gas-phase dissociation HfCp2(OMe)2⁺ → HfCp(OMe)2 + Cp⁺
functional: ωB97M-V//ωB97X-D3(BJ)
remark: not checked against measurements
dissociation energy at 0 K: 4.42 eV

otherwise clean Si(001)-2×1, with one Ge atom just under the site, reaction SiH3* → SiH2* + H* (decomposition of an adsorbed fragment; the group's H moves to a surface Si atom that is three or more bonds from its site, and its Si atom bonds to a surface Si atom that is bonded to its site) at the two atoms of one dimer (Si-SiH3 and Si-H), 2.36 nm² cell
functional: transition-state theory on rev-vdW-DF2//r2SCAN+rVV10
remark: r2SCAN+rVV10 missed its lab check on barriers; a bare dimer is flat rather than buckled in some state; a spin crossing wasn't calculated; a structure isn't fully relaxed
log10 of the rate constant of crossing the barrier in s⁻¹ (400 °C): 4.9
log10 of the rate constant of crossing the barrier in s⁻¹ (600 °C): 6.6
log10 of the rate constant of crossing the barrier in s⁻¹ (800 °C): 7.7
log10 of the rate constant of crossing the barrier in s⁻¹ (1000 °C): 8.5

gas-phase dissociation Nb(NtBu)(NEt2)⁻ → Nb(NEt2)⁻ + NtBu
functional: ωB97M-V//ωB97X-D3(BJ)
remark: not checked against measurements; a ground state's spin is unsure; spin-contaminated
dissociation energy at 0 K: 5.26 eV

B1 MgO, Mn at the Mg position, global-minimum configuration found for each charge state
functional: r2SCAN
remark: the supercell may bias an open shell's anisotropy; not checked against measurements
slope of the formation energy with tensile biaxial strain in the (001) plane (charge 0): -51 meV/%
slope of the formation energy with tensile strain under uniaxial stress along [110] (charge 0): -24 meV/%

an isolated pair of neutral Ni and Hf atoms, lowest electronic state found
functional: scalar-relativistic r2SCAN
highest occupied orbital energy (1.3 Å apart): -3.77 eV
highest occupied orbital energy (1.4 Å apart): -3.64 eV
highest occupied orbital energy (1.5 Å apart): -3.44 eV
highest occupied orbital energy (1.6 Å apart): -3.40 eV
highest occupied orbital energy (1.8 Å apart): -3.38 eV
highest occupied orbital energy (2 Å apart): -3.78 eV

perovskite-phase NdInO3, Pnma, cell relaxed at zero pressure, pseudocubic frame with a ≤ b ≤ c
functional: LDA
remark: not checked against measurements
mean bond angle at the anions that join octahedra: 140.9 degrees
largest deviation of a cell angle from 90°: 3.3 degrees

the first intermediate in the aqueous cleavage of the Si-Si bond of SiH2-SiH2 in the ring SiH2(SiH2)5 (a cluster model of amorphous silicon) by OH⁻, 3 further explicit waters, etchant at 1 mol/L, associative path; at this point: adduct
functional: B3LYP-D4/C-PCM
Si-Si distance (bond to the leaving group): 2.588 Å
Si-O distance (new bond): 1.836 Å
angle between the new bond and the bond to the leaving group: 177 degrees

a-InGaZnO4 cooled at a rate of 3 × 10¹² K/s, In atom (neighbours O at 2.04, 2.11, 2.16 and 2.24 Å; H at 1.78 Å; nearest metal In at 3.09 Å; 1.78 Å from the defect) at interstitial H (charge -1; as H on metal; nearest metals In at 1.8 Å, Ga at 1.9 Å, Ga at 2.5 Å, Ga at 2.8 Å and In at 3.8 Å)
functional: LAK on r2SCAN geometries
remark: such values missed their lab check, which had only other elements; a learned potential made the glass; usually not the lowest form at this charge; includes a lasting rearrangement of the glass
quadrupole coupling C_Q of ¹¹⁵In: 202 MHz
field-gradient asymmetry η: 0.55

a-SiO2 with 4.1 OH/nm², reaction O-H* + O-SiH2(NEt2)* → (O)2SiH2* + HNEt2 (later ligand exchange; following O-H* + SiH2(NEt2)2 → O-SiH2(NEt2)* + HNEt2; the grafted Si is bonded to one O of the surface), 1.45 nm² simulation cell
functional: transition-state theory on RPBE//r2SCAN+rVV10
remark: r2SCAN+rVV10 missed its lab check on barriers; may be largely strain; one patch of a glass that a learned potential made
log10 of the rate constant of crossing the barrier in s⁻¹ (100 °C): 5.0
log10 of the rate constant of crossing the barrier in s⁻¹ (200 °C): 6.6
log10 of the rate constant of crossing the barrier in s⁻¹ (300 °C): 7.6
log10 of the rate constant of crossing the barrier in s⁻¹ (400 °C): 8.2

CuAl2 (I4/mcm, tetragonal), unsupported nanowire of diameter 1.48 nm with its axis along [100], made, 72 atoms/cell, cell formula Al48Cu24
functional: r2SCAN
share of the bulk's bonds lost in the ideal cut (bonds of up to 3.06 Å): 17 %
share of undercoordinated atoms in the ideal cut: 50 %

amorphous SiC:H dielectric whose H atomic fraction is 42% (represented by Si40C44H60), one HF molecule, at the bottleneck of one simulation cell, in a ring of 9 Si and 9 C, centered 1.58 Å from the nearest atom of the unperturbed glass, shortest contact H–H 1.51 Å
functional: r2SCAN on r2SCAN+rVV10 geometries
remark: not checked against measurements; the glass is a bond-switching model
barrier to permeation (highest point of the easiest path through the glass, relative to the free gas): 0.84 eV
barrier to diffusion (highest point of the easiest path through the glass, relative to the lowest site): 1.14 eV

amorphous indium-gallium oxide (1:5 In:Ga), Ga atom (bonded to 5 O at 1.87 to 1.97 Å), no defects, quench #1
functional: LAK on r2SCAN geometries
remark: such values missed their lab check; a learned potential made the glass
quadrupole coupling C_Q of ⁷¹Ga: 10.5 MHz

gas-phase reaction Si3H8 + H2O → SiH2(SiH3)(OH) + SiH4
functional: ωB97M(2)//PBE0-D3(BJ)
remark: not checked against measurements; the barrier from the reactants' complex may be much higher
activation enthalpy at 298 K (one step, from separated reactants): 166.9 kJ/mol

aqueous [Au(NH3)4]³⁺, square planar, singlet
functional: B3LYP-D4/C-PCM with 12 explicit outer waters
mean bond length from Au to ammonia: 2.053 Å
number of hydrogen bonds donated to the outer waters: 12
number of hydrogen bonds accepted from the outer waters: 0.00

Ta(NH)I2 adsorbed on the N-terminated (10-11) surface of ε-TaN
functional: rev-vdW-DF2
remark: this method missed its lab check
formation energy (against Ta(s), HI(g), NH3(g) and H2(g)): -5.85 eV

gas-phase reaction B(iBu)3 → B(iBu)2 + iBu
functional: ωB97M(2)//PBE0-D3(BJ)
remark: not checked against measurements
bond dissociation enthalpy at 298 K: 421.4 kJ/mol

Pca2_1 ZrO2 (011) slab in vacuum (4 cation layers), polar along c, both faces bare and identified by their as-cleaved polarity
functional: one-shot HSE06 on r2SCAN+rVV10 orbitals and geometries
remark: not checked against measurements
energy of the crystal that it was cut from relative to the bulk monoclinic (P21/c) phase: 62.4 meV per cation

Ti5Si3 (P63/mcm, hexagonal), Li in solid solution, rich limits from the elemental reference phases or the onset of spontaneous vacancy formation, neglecting secondary compound phases
functional: PBEsol on r2SCAN geometries
remark: not checked against measurements
equilibrium activation energy of diffusion as an interstitial, from its most stable site (Ti-rich): 0.65 eV
equilibrium activation energy of diffusion as an interstitial, from its most stable site (Si-rich): 1.89 eV

interstitial Li in amorphous GeO2, charge state +1, averaged over the lowest-energy site in each cell
functional: r2SCAN
remark: this method missed its lab check; a learned potential made the glass
distance from Li to its nearest atom: 1.98 Å

the reaction AlCl* + H* → Al* + HCl* on Mo(110)
functional: rev-vdW-DF2
remark: this method missed its lab check; a lower path, on which other bonds change too, may exist; a much lower path may exist
activation barrier from the separately adsorbed reactants: 3.41 eV

(Al, Ta) co-doped monoclinic HfO2 (P21/c) with 12.5% Al and 12.5% Ta on the cation sites, 0 GPa, Hf24Al4Ta4O64 quasirandom supercell, single configuration
functional: r2SCAN+rVV10
mean static permittivity (at fixed strain): 18.4
lowest principal static permittivity (at fixed strain): 15.4
middle principal static permittivity (at fixed strain): 19.2
highest principal static permittivity (at fixed strain): 20.8

Cl on O's site in amorphous In-Zn oxide (In:Zn = 1:2), at an O site originally bonded to Zn at 2.02 Å, Zn at 2.04 Å, In at 2.09 Å, In at 2.16 Å
functional: HSE06 (relaxed in HSE06)
remark: a learned potential made the glass; not checked against measurements; one site in one model
transition level below conduction band (+1/-1): -1.24 eV

substrate-free Hf0.5Zr0.5O2 film 8 cation layers thick, cut parallel to the (011) plane of the monoclinic P21/c crystal, Hf planes alternating with Zr planes, H2O coverage: 2 per 38 Å² cell on each face
functional: r2SCAN+rVV10
remark: not checked against measurements; sensitive to the arrangement of H
spacing between cation layers 1 and 2 (counted from the face with the higher vacuum level): 1.550 Å
spacing between cation layers 2 and 3 (counted from the face with the higher vacuum level): 2.127 Å
spacing between cation layers 3 and 4 (counted from the face with the higher vacuum level): 1.560 Å
spacing between cation layers 4 and 5 (counted from the face with the higher vacuum level): 2.140 Å
spacing between cation layers 5 and 6 (counted from the face with the higher vacuum level): 1.561 Å
spacing between cation layers 6 and 7 (counted from the face with the higher vacuum level): 2.123 Å

single iridium adatom on Ir(111) under a 3% biaxial tensile strain
functional: r2SCAN+rVV10
distance to the nearest Ir atom (at the easiest hop's saddle): 2.38 Å
height above the clean surface's outermost atom (at the easiest hop's saddle): 1.76 Å
Bader charge (at the easiest hop's saddle): -0.06 e
magnitude of its Hirshfeld spin moment (at the easiest hop's saddle): 1.36 μB